First-principles data

At the r2SCAN level, wurtzite-type GaN with Sc substituting 41.7% of the cations in c-axis-oriented columns (no applied stress or strain, modeled with a Ga₂₈Sc₂₀N₄₈ cell) (remark: the same calculation in HSE06 missed its lab check) shows a calculated band gap (counting any defect levels) of 3.15 eV.
At the HSE06 on r2SCAN geometries level, a Ga atom (neighbours O at 1.82, 1.84, 1.89 and 1.90 Å; nearest metal Ga at 2.80 Å; 6.34 Å from the defect) at an O vacancy holding one H (charge 0; as H on metal; the missing O was bonded to 2 Ga and 2 Zn; nearest metals Zn at 1.8 Å, Ga at 1.9 Å, Zn at 2.2 Å, Ga at 2.3 Å and Ga at 3.2 Å) in amorphous GaZnO_x (Ga/Zn = 5/1) (remark: not checked against measurements; a learned potential made the glass; this method's Ga and In couplings were 30 to 70% too small in two measured radicals; the isotropic part lacks core polarization; this form is never the stable one in HSE06) shows a ⁶⁹Ga isotropic hyperfine coupling constant of 29.5 MHz, a smallest-magnitude principal value of the ⁶⁹Ga hyperfine tensor of 27.3 MHz, a principal value of A(⁶⁹Ga) with the second-largest magnitude of 27.4 MHz and a largest-magnitude principal component of the gallium-69 hyperfine interaction of 33.7 MHz.
At the ωB97M-V//ωB97X-D3(BJ) level, gas-phase negative ion formation via e⁻ + AlCl(NCO) → Al(NCO) + Cl⁻ (remark: not checked against measurements) shows a thermodynamic energy threshold E_thr at 0 K of -0.68 eV.
According to PBE0-D3(BJ), the gas-phase reaction CO2 → CO + O (remark: not checked against measurements) has a reaction enthalpy Δ_rH at T = 298 K of 557.3 kJ mol⁻¹ and a ΔS at 298 K and 1 bar of 145 J/(mol K).
According to ωB97M-V//ωB97X-D3(BJ), the gas-phase dissociation InMe2(vinyl)⁺ → InMe2⁺ + C2H3 (remark: not checked against measurements) has a dissociation energy D_0 of 0.76 eV.
At the HISS + one-dimensional multiphonon theory with HSE06 coupling level, a S(C) center in 4H-SiC (at the h site of C, total magnetic moment 0 μ_B for q = +2 and 1 μ_B for q = +1) (remark: from an extrapolated curve; near or past the s-wave limit, so it only shows fast capture; such values missed their lab check badly, and real capture can be far faster) shows a direct multiphonon-emission cross section for conduction-band electron capture at 300 K, q = +2 of 7.3e-13 cm².
According to a collision-limit estimate on PBE0-D3(BJ), the gas-phase reaction Te(NEt2)2 → Te(NEt2) + NEt2 (remark: not checked against measurements) has a log10 of the upper limit to the high-pressure-limit rate constant (s⁻¹) at 200 °C of 3.1, a log10 of the upper limit to the high-pressure-limit rate constant (s⁻¹) at 300 °C of 6.1 and a log10 of the upper limit to the high-pressure-limit rate constant (s⁻¹) at 400 °C of 8.1.
At the HSE06-D3(BJ)//r2SCAN+rVV10 level, the reaction Hf(NMe2)4 → HfC8H24N4(H)* (in which the surface's O-H bond parts, with what it took from the surface in brackets; Hf(NMe2)4 = tetrakis(dimethylamido)hafnium) at a full inhibitor layer of 1,3-dimethylimidazol-2-ylidene (bound by IMe + H* → C5H9N2*; 0.8 per nm²) on non-crystalline HfO₂ with 6.7 surface OH groups per square nanometer (1.19 nm² surface unit cell) (remark: not checked against measurements; one patch of a glass that a learned potential made; other bonds change too) shows a reaction energy before product desorption, relative to the separated reactants of -2.49 eV.
According to LDA, polar orthorhombic (Pca21) Hf0.5Zr0.5O2 with Gd on 3.12% of the cation sites and Ta on 3.12% of the cation sites (stress-free, one quasi-random Hf15Zr15GdTaO64 cell) has a one third of the trace of the static dielectric tensor at fixed strain of 23.1, a static k value along the long a-axis at fixed strain of 20.4, a static relative permittivity ε_r along the b axis at constant strain of 25.5 and an ε_c at fixed strain (static, polar axis) of 23.4.
At the HSE06 (partly with r2SCAN force constants) + T-matrix and Boltzmann transport level, a Ni(Al) center in alpha-Al₂O₃ (1 × 10^20 defects per cm^3, each with charge -1 and 2 unpaired electrons, no scattering by free carriers, mean over crystal directions) (remark: the same calculation in r2SCAN missed its lab check on dopants that give free carriers; the defect's scattering is probably a little low; leaves out scattering by the defect's spin or reorientation) shows a relative reduction in κ_ph (300 K) of 13 % and a defect contribution to the thermal resistivity at 300 K of 4.1 m K/kW.
At the HSE06-D3(BJ)//r2SCAN+rVV10 with a CCSD(T) cluster correction level, the etch step (*O)2SiF2 + HF(g) + H2O(g) → (*O)SiF3 + *OH + H2O(g) (HF breaking the Si-O back bond, with H2O as the proton's relay) on amorphous SiO2 with 4.1 F per nm² (at the Si that starts bonded to F at 1.56, F at 1.58, O at 1.60 and O at 1.61 Å, whose 1.61 Å bond breaks, 1.45 nm² cell) (remark: r2SCAN+rVV10 missed its lab check on barriers; one patch of a glass that a learned potential made; one site of one small amorphous model; the surface is metastable, as it has a lower form) shows an activation barrier relative to the adsorbed reactants of 0.45 eV, an E(TS) − E(separated reactants) of -0.39 eV, a reverse barrier from the adsorbed products of 0.45 eV and an overall activation energy (maximum energy rise from any state to any later state, desorption included) of 0.54 eV.
At the ωB97X-D3(BJ) level, gaseous WCl5(NHMe2) (name: pentachloro(dimethylamine)tungsten) shows a largest angle subtended at W by Cl and N of 174 deg.